[PBE] CaCdF4 (space group R-3m), Au substitutional on Ca, sublattice concentration 1/4: lattice constant a = 3.911 Å, lattice constant c = 19.68 Å, mean distance from the doped site to its 8 nearest neighbours = 2.456 Å, change in volume per atom = 2.002 %
[PBE] cubic antiperovskite Sr3NBi: lattice constant a = 5.257 Å, density = 5.553 g/cm³, mean distance to the nearest neighbour = 2.846 Å, mean distance from Bi to its 12 nearest neighbours = 3.717 Å; vs lab value: a = 5.207 Å (cubic antiperovskite)
[PBE] PtCu4 (space group Immm): lattice constant a = 2.704 Å, lattice constant b = 3.604 Å, lattice constant c = 13.16 Å, density = 11.63 g/cm³, mean distance to the nearest neighbour = 2.557 Å, shortest distance between two atoms = 2.535 Å
[PBEsol] Cd2SSe (space group P1): lattice constant a = 4.213 Å, lattice constant b = 7.300 Å, lattice constant c = 11.15 Å
[PBE] Si3P4 (space group P6_3/m): lattice constant a = 9.798 Å, lattice constant c = 3.685 Å, density = 2.256 g/cm³, mean distance to the nearest neighbour = 2.258 Å, mean distance from Si to its 4 nearest neighbours = 2.264 Å
[r2SCAN] HfMoN2 (space group P-6m2): lattice constant a = 2.947 Å, lattice constant c = 5.799 Å
[PBE] MgZn3O4 (space group P-4m2), Ga substitutional on Zn (site 2 of 2), sublattice concentration 1/12: lattice constant a = 3.284 Å, lattice constant c = 9.207 Å, mean distance from the doped site to its 4 nearest neighbours = 1.915 Å, change in volume per atom = 0.635 %
[PBE+D3(BJ)] In3GaTeSe3 (space group P3m1), S substitutional on Se (site 3 of 3), sublattice concentration 1/12: lattice constant a = 4.030 Å, lattice constant c = 16.51 Å, mean distance from the doped site to its 3 nearest neighbours = 2.554 Å, change in volume per atom = -0.657 %